Calculated properties

4H-SiC (P63mc), Pb on C's site, 4H polytype, hexagonal (h) C site, neutral, 1e20 defects/cm³, averaged over directions by r2SCAN + T-matrix and Boltzmann transport (remark: this method missed its lab check) => phonon thermal conductivity at 300 K with the defect's mass mismatch but unchanged force constants 129 W/m-K, κL (300 K, defect IFC perturbation only) 269 W/m-K
amorphous InGaZnO4 of low density (4.75 g/cm³), H atom (of a hydroxyl; nearest O at 0.970 and 2.47 Å; its O has Ga at 2.07 Å (which has 5 O), Zn at 2.15 Å (4 O), In at 2.46 Å (5 O)) at interstitial H (charge -1; as a hydroxyl; nearest metals Ga at 2.4 Å, Zn at 2.6 Å, In at 2.8 Å, Zn at 3.3 Å and Zn at 3.4 Å) by LAK on r2SCAN geometries (remark: such values missed their lab check, which had only other elements; a learned potential made the glass; metals trap two of the electrons, and in HSE06 such forms are almost never as stable as charge +1; includes a lasting rearrangement of the glass) => ²H C_Q 0.292 MHz, electric field gradient asymmetry parameter 0.03
freestanding Hf0.5Zr0.5O2 membrane with (011) faces and 8 cation layers, derived from the polar oIII polymorph (Pca2_1), P along c, Hf and Zr ordered on alternate planes, 1×2 in-plane supercell, transfer of 1 O²⁻ per 75 Å² from the negative side to the positive side by r2SCAN+rVV10 (remark: not checked against measurements; the k-mesh can miss a band edge) => EA (bulk band edge, positive polar face) 1.79 eV, bulk-based EA of the negatively polarized surface 1.96 eV
gaseous Nb(NMe2)5, name: pentakis(dimethylamido)niobium by binary-encounter-Bethe (BEB) theory on Hartree-Fock orbitals with an ωB97M-V threshold (remark: not checked against measurements; Hartree-Fock's electronic state may differ from DFT's) => total cross section for ionization by electron impact at 8 eV 0.469 Å², total cross section for ionization by electron impact at 10 eV 1.62 Å², total cross section for ionization by electron impact at 12 eV 3.29 Å², total cross section for ionization by electron impact at 15 eV 6.82 Å², total cross section for ionization by electron impact at 20 eV 15.8 Å², total cross section for ionization by electron impact at 30 eV 29.7 Å²
methylated amorphous SiO2 as a model for SiOCH, with 2.8 Si–CH3 nm⁻² and 1.4 OH nm⁻², reaction [C4H12NSi]* + CoCp(CO)2 → [C4H12NSi]Co(C5H5)(CO)* + CO (CoCp(CO)2 = dicarbonyl(cyclopentadienyl)cobalt) at a full inhibitor layer of bis(dimethylamino)dimethylsilane (bound by SiMe2(NMe2)2 + H* → SiC4H12N* + C2H7N; 0.7 per nm²), 1.45 nm² slab cell, gas phase at 10 Pa by transition-state theory on HSE06-D3(BJ)//r2SCAN+rVV10 (remark: not checked against measurements; its electronic state is in doubt; one patch of a glass that a learned potential made; the slab may have a lower form; with estimated vibrations) => base-10 logarithm of the per-site net rate in s⁻¹ at 150 °C, assuming no competing reactions -14.1, base-10 logarithm of the per-site net rate in s⁻¹ at 250 °C, assuming no competing reactions -11.6, base-10 logarithm of the per-site net rate in s⁻¹ at 350 °C, assuming no competing reactions -9.8
elementary step CH3N(CH3)CH2CHN(CH2)CH3* + * → CH3N(CH3)CH2CHN(CH2)CH2* + H* on NiSi2(111) with Si termination by optB88-vdW//rev-vdW-DF2 (remark: the same calculation in rev-vdW-DF2 missed its lab check; the barrier may be too low, as DFT didn't follow the whole path) => ETS − EIS, with the adsorbed reactant as initial state 0.87 eV
WOI2 + O⁻ channel of DEA to gaseous WO2I2 by B2GP-PLYP-D3(BJ)//ωB97X-D3(BJ) (remark: not checked against measurements) => thermochemical threshold at 0 K 5.92 eV
In-Ga-Zn oxide (amorphous, 5:1:6 metal atomic ratio), O atom (bonded to 2 In and 2 Zn; 2.42 Å from the defect) at an O vacancy (charge +2; the missing O was bonded to 4 In; nearest metals In at 1.7 Å, In at 2.1 Å, In at 2.3 Å, In at 2.5 Å and Zn at 3.2 Å) by DFT-r2SCAN (remark: such values missed their lab check; a learned potential made the glass; includes a lasting rearrangement of the glass) => ¹⁷O quadrupolar coupling constant C_Q 1.99 MHz, electric field gradient asymmetry parameter 0.48